DFT results

Crystal, System, Method, Remark, Result
clean α-Al2O3(0001) surface, "band of the symmetric C-H stretch of CH3 bonded to Si (3 modes per cell) at the reacting site after the step SiMe3(NMe2) → SiMe3* + NMe2*, supercell cross-section 1.4 nm²", r2SCAN+rVV10, such values missed their lab check in r2SCAN+rVV10; the product may have lower forms, intensity-weighted centroid of the harmonic frequencies 3007 1/cm; Morse estimate of the anharmonic vibrational wave number 2881 1/cm; harmonic frequency ω of the deuterated analog (D for H) 2162 1/cm
gaseous (cyclopentadienyl)trimethoxotitanium (TiCp(OMe)3), "C atom (bonded to 3 H and O; one of 3 alike), isolated molecule", RPBE ΔSCF on r2SCAN+rVV10 geometries, -, vacuum-referenced C 1s core-level binding energy calibrated against one experimental peak 291.67 eV; C 1s binding energy shift relative to C bonded to 4 H in gas-phase CH4 0.83 eV